{"formula": "Mn at the Σ9 (114)[1-10] symmetric tilt grain boundary in fcc Rh", "case": "replacing Rh, 3.26 solute atoms per nm²", "xc": "DFT (LDA)", "magnetic moment of the Mn solute [μB]": 3.42}
{"formula": "gas-phase proton-transfer reaction Al(C2H5)2I + HI → Al(C2H5)I2 + C2H6", "xc": "transition-state theory with Eckart tunneling on PW6B95-D3(BJ)//ωB97X-D3(BJ)", "remark": "the same calculation in ωB97M-V missed its lab check on rates", "log10 of the rate constant in cm³ molecule⁻¹ s⁻¹ (100 °C, high-pressure limit)": -14.1, "log10 of the rate constant in cm³ molecule⁻¹ s⁻¹ (200 °C, high-pressure limit)": -14.0, "log10 of the rate constant in cm³ molecule⁻¹ s⁻¹ (300 °C, high-pressure limit)": -13.9, "log10 of the rate constant in cm³ molecule⁻¹ s⁻¹ (400 °C, high-pressure limit)": -13.8}
{"formula": "reaction of adsorbed Pt(CH2CHCH2) with adsorbed O to give adsorbed Pt and adsorbed CH2CH(CH2)O on the (111) surface of platinum", "xc": "r²SCAN+rVV10//rev-vdW-DF2", "remark": "the same calculation in rev-vdW-DF2 missed its lab check; the saddle has no imaginary mode on a rigid slab; the saddle is only one stage's, and another may be higher; the barrier may be too low, as DFT didn't follow the whole path; DFT didn't follow the whole path", "activation barrier from the separately adsorbed reactants [eV]": 2.16}
{"formula": "β-Si3N4(0001) (NH2: 6.0 nm⁻², NH: 6.0 nm⁻²)", "case": "band of the rock of CH3 bonded to N (the higher in wavenumber of 2 such; 3 modes per cell) at the reacting site after the step N-H* + Hf(NMe2)4 → N-Hf(NMe2)3* + HNMe2, computational cell 1.5 nm² in area", "xc": "rev-vdW-DF2", "remark": "such values missed their lab check in r2SCAN+rVV10; the product may have lower forms", "harmonic wavenumber (intensity-weighted mean) [cm-1]": 1221}
{"formula": "heavily doped InAs (F-43m) with 3.12% substitution of As by P ([P] = 5.6×10²⁰ cm⁻³)", "case": "neutral dopants in a periodic supercell, lattice constants fixed at the undoped r2SCAN+rVV10 values, without SOC", "xc": "LAK on r²SCAN geometries", "remark": "not checked against measurements", "shift of the valence band edge on doping (aligned at the host's cores) [eV]": -0.012, "spectral weight kept by the valence band edge [%]": 100, "share of the valence band edge on P [%]": 1.9, "shift of the conduction band edge on doping (aligned at the host's cores) [eV]": -0.002, "spectral weight kept by the conduction band edge [%]": 100, "share of the conduction band edge on P [%]": 1.5}
{"formula": "atomic fluorine on Pd(111)", "case": "F coverage 1.7 atoms/nm², lowest-energy site", "xc": "BEEF-vdW on rescaled rev-vdW-DF2 geometries", "remark": "the same calculation in rev-vdW-DF2 missed its lab check on pure metals", "adsorption energy (F taken from gaseous HF minus ½ H2, negative if exothermic) [eV]": 0.46}
{"formula": "amorphous CaMgSi2O6", "case": "one H2O molecule, at one cell's bottleneck, centred 1.51 Å from the nearest atom of the undisturbed glass, closest contact H to O 1.24 Å", "xc": "r²SCAN+rVV10", "remark": "not checked against measurements; a learned potential made the glass; bonds of the glass change; for the intact gas, which may also react with the glass; the gas reacts beyond the saddle; a lower path may be missing", "barrier to permeation (highest point of the easiest path through the glass, relative to the free gas) [eV]": 0.69, "barrier to diffusion (highest point of the easiest path through the glass, relative to the lowest site) [eV]": 1.97, "zero-point correction to the barrier to permeation [eV]": 0.08}
{"formula": "bond cleavage in BH3* to yield BH2* and H* on Mo(321) with an acetylacetonate adlayer of 1.8 ligands nm⁻²", "case": "1.67 nm² cell, acac: acetylacetonate", "xc": "r²SCAN+rVV10//rev-vdW-DF2", "remark": "the same calculation in rev-vdW-DF2 missed its lab check on clean surfaces' barriers; the layer has a lower arrangement that the search missed; any barrier to entering the layer is left out", "energy of the transition state relative to the gas-phase reactant [eV]": -3.23}
{"formula": "o-hafnia", "sg": "Pca2_1, No. 29", "case": "nitrogen dopant on an oxygen site next to a nitrogen dopant on an oxygen site (N(O)–N(O)), charge -1, spin 1/2, on the O site with 3 Hf at a mean 2.10 Å and the O site with 4 Hf at a mean 2.18 Å, about C1 symmetry, nucleus: Hf with 6 O at 2.02 to 2.24 Å and 1 N at 2.17 Å, 2.17 Å from the atom with the most spin", "xc": "DD-PBE0 on HSE06 geometries", "remark": "this charge is never the stable one; the electron may be partly the host's own", "net spin on the atom (in its Voronoi cell) [electrons]": -0.002}
{"formula": "diamond cubic Si", "sg": "Fd-3m", "case": "Sn on Si's site next to Zn on Si's site, net spin 1 μB at charge -1 and 0 μB at charge -2", "xc": "DD-r²SCAN", "remark": "such barriers missed their lab check, and real ones can be far lower", "classical capture barrier from the configuration-coordinate curves (electron capture at charge -1) [eV]": 0.01, "Marcus capture barrier (electron capture at charge -1) [eV]": 0.02, "Marcus capture barrier (hole capture at charge -2) [eV]": 1.18}
{"formula": "hexagonal La2O3(0001) hydroxylated to 10.0 OH groups/nm²", "case": "surface O atom (bonded to 2 La, and to Ti of the adsorbate; level with the adsorbate-free surface's top heavy atom; one of 2 alike) beside the adsorbed product of the step O-H* + O-Ti(NMe2)3* → (O)2Ti(NMe2)2* + HNMe2 (earlier: Ti(NMe2)4 binds at O-H and loses NMe2 as HNMe2), adsorption density 0.83 nm⁻²", "xc": "r²SCAN ΔSCF on r²SCAN+rVV10 geometries", "remark": "its lab check passed, but had no case like this; one of several forms of this termination; the surface is metastable, as it has a lower form; the substrate's O line converged slowly; the product may have lower forms; a little less sure, as it converged slowly", "core-level O 1s binding-energy shift (relative to the substrate's own line) [eV]": 1.06, "final-state (screening) part of the O 1s shift (relative to the substrate's own line) [eV]": 0.21}
{"formula": "CuAu-I ordered In0.5Ga0.5As", "case": "yttrium dopant on a gallium site (Y(Ga)), chemically ordered alloy, most stable configuration at every charge state", "xc": "DD-r²SCAN", "remark": "not checked against measurements", "lowest principal value of the elastic dipole (positive if it expands the crystal) (charge 0) [eV]": 7.2, "middle principal value of the elastic dipole (positive if it expands the crystal) (charge 0) [eV]": 9.6, "highest principal value of the elastic dipole (positive if it expands the crystal) (charge 0) [eV]": 9.6}
{"formula": "amorphous phase of InGaZnO4 (270 K/ps quench)", "case": "O atom (of a hydroxyl; neighbours Zn at 2.04 Å (which has 5 O), In at 2.22 Å (6 O); H at 0.972 Å; 0.97 Å from the defect) at interstitial H (charge +1; as a hydroxyl; nearest metals Zn at 2.5 Å, Ga at 2.6 Å, In at 2.6 Å, Zn at 2.9 Å and In at 3.1 Å), broadened by 1 eV, energy scale aligned to the experimental peak of ZnO", "xc": "r²SCAN with half a core hole", "remark": "not checked against measurements; a learned potential made the glass", "peak cross-section of the O K-edge absorption (1st of 3 peaks) [Mb]": 1.09, "peak cross-section of the O K-edge absorption (2nd of 3 peaks) [Mb]": 1.10, "peak cross-section of the O K-edge absorption (3rd of 3 peaks) [Mb]": 0.47}
{"formula": "heavily thallium-doped Si3Ge (P-4m2) with 12.5% germanium-site substitution (1.5×10²¹ cm⁻³)", "case": "non-SOC calculation, ordered alloy host at its undoped r2SCAN lattice constants, periodic neutral impurity array", "xc": "DFT-r2SCAN", "remark": "the same calculation in HSE06 missed its lab check", "optical effective mass along c (undoped host with as many holes in rigid bands) [m_e]": 0.374, "optical effective mass perpendicular to c (undoped host with as many holes in rigid bands) [m_e]": 0.373}
{"formula": "one Ar atom on free-standing monolayer h-BN with a 13-atom hole (the three rings about one B) whose 9 rim atoms each carry one H", "case": "in its physisorption well", "xc": "r²SCAN+rVV10", "distance from the sheet's mid-plane [Å]": 0.75, "lateral distance from the defect's centre [Å]": 0.10, "Bader charge of Ar [e]": 0.00, "shortest distance from the guest Ar to the sheet's H [Å]": 3.00, "largest displacement of an atom of the sheet [Å]": 0.07, "net spin moment [μB]": 0.00}
{"formula": "SiC", "sg": "F-43m", "case": "recoiling C atom, bonded to 4 Si, 184-atom cell at 0 K, kicked along [-0.2 -1 -0.57], 29° from pointing at a bonded neighbour, on a line that passes 0.9 Å from the Si atom 1.6 Å ahead, one trajectory after a recoil of 35.7 eV", "xc": "HSE06 on r²SCAN geometries", "remark": "not checked against measurements", "potential energy over the perfect crystal's (at the trajectory's highest frame) [eV]": 27.93}
{"formula": "Si2Cl6 decomposition (Si2Cl6* → 2 SiCl3*) on Ni/Si-terminated NiSi(111) predosed with 6.9 CO per nm²", "case": "slab area 1.16 × 10⁻¹⁴ cm² per cell", "xc": "rev-vdW-DF2", "remark": "this method missed its lab check on clean surfaces' barriers; the surface itself rearranges; only an estimate, as no saddle converged", "activation barrier from the adsorbed reactant [eV]": 2.55, "energy of the transition state relative to the gas-phase reactant [eV]": 1.98}
{"formula": "ruthenium monosilicide (RuSi)", "sg": "Pm-3m, No. 221", "case": "antimony diffusing by the vacancy mechanism, substituting for Si, as a complex with a vacant Si site", "xc": "RPBE on r²SCAN geometries", "remark": "the same calculation in r2SCAN missed its lab check", "activation energy of diffusion at a fixed vacancy concentration [eV]": 2.03}
{"formula": "isolated slab with 6 metal-atom layers built from bulk ferroelectric Pca21 Hf0.5Zr0.5O2 in the (001) orientation", "case": "each surface takes up 2 H2O per 26 Å² cell, polar direction c, Hf and Zr ordered in alternate layers, face polarities refer to the film as cut", "xc": "r²SCAN+rVV10", "remark": "not checked against measurements; the film left that phase as it relaxed, and what it became depends on the search; sensitive to the arrangement of H; the k-mesh can miss a band edge", "ionisation energy (polarization's positive face) [eV]": 5.06, "ionisation energy (polarization's negative face) [eV]": 5.49, "electron affinity (polarization's positive face) [eV]": 0.62, "electron affinity (polarization's negative face) [eV]": 1.05}
{"formula": "amorphous HfSiO4", "case": "reaction Si-O + NH3 → Si-NH2 + H-O of one molecule with one Si-O bond, at one 1.62 Å bond picked as typical, with the attacked Si bonded to 4 O, and the leaving O to 2 Si at an angle of 138° to the bond", "xc": "r²SCAN on r²SCAN+rVV10 geometries", "remark": "the same calculation in r2SCAN+rVV10 missed its lab check on reaction energies; a learned potential made the glass; other bonds change too; the search is unsure in glasses with a metal", "reaction energy (from the free gas and the empty glass, negative if favourable) [eV]": 0.94}
{"formula": "hydroxylated α-Al2O3(0001), with 15.3 bridging OH per nm², then modified (OH replaced by Cl: 15.3 per nm²)", "case": "recoil ejection of Al2Cl5 from the surface, single trajectory, recoil energy 3.395 eV, whole Al2Cl5 group kicked along the outward surface normal, 2 Al–Cl bonds to the surface, group's Al atom 1.71 Å below the topmost atom, 1.37 nm² cell, 0 K", "xc": "r²SCAN molecular dynamics", "gain in potential energy (at 764.02 fs) [eV]": 1.36}
{"formula": "amorphous indium gallium zinc oxide with an atomic ratio of In:Ga:Zn = 1:3:6", "case": "Zn atom (bonded to 3 O and 1 H; to 4 O without the defect; 1.72 Å from the defect) at an O vacancy holding two H (charge +2; as one H on metal and a hydroxyl; the missing O was bonded to 1 Ga and 3 Zn; nearest metals Ga at 1.6 Å, Zn at 2.1 Å, Zn at 2.1 Å, Zn at 2.6 Å and In at 3.4 Å)", "xc": "LAK on r²SCAN geometries", "remark": "such values missed their lab check; a learned potential made the glass", "quadrupole coupling C_Q of ⁶⁷Zn [MHz]": -24.0}
{"formula": "P63mc 4H-SiC with 2.78% O occupancy of the Si sublattice (1.3×10²¹ cm⁻³)", "case": "periodic array of neutral dopants, hexagonal site beside 4 C, at the undoped r2SCAN lattice, site symmetry m, no SOC", "xc": "HSE06 on r²SCAN geometries", "remark": "not checked against measurements; another form is close in energy, and other methods may prefer it", "shift on doping of the lowest level into which the valence band edge splits (minority spin) [eV]": -0.123, "spectral weight of the lowest level into which the valence band edge splits (minority spin) [%]": 8, "shift on doping of the second-lowest level into which the valence band edge splits (minority spin) [eV]": 0.013, "spectral weight of the second-lowest level into which the valence band edge splits (minority spin) [%]": 39, "shift on doping of the third-lowest level into which the valence band edge splits (minority spin) [eV]": 0.149, "spectral weight of the third-lowest level into which the valence band edge splits (minority spin) [%]": 38}
{"formula": "nitrogen dangling bond with two Si neighbours and one Ga neighbour plus an added H atom, near the interface of Si3N4 grown on the polar faces of Al0.25Ga0.75N", "case": "1.4 Å into the a-Si3N4 layer from interface 1 with the (0001) metal face of Al0.25Ga0.75N", "xc": "DFT-r2SCAN", "remark": "one site in one model; a lower structure may be missing; not checked against measurements", "binding energy (positive if bound) relative to a free H atom (Fermi level at mid-gap of Al0.25Ga0.75N) [eV]": 3.58, "binding energy (positive if bound) relative to a free H atom (Fermi level at the CBM of Al0.25Ga0.75N) [eV]": 2.13}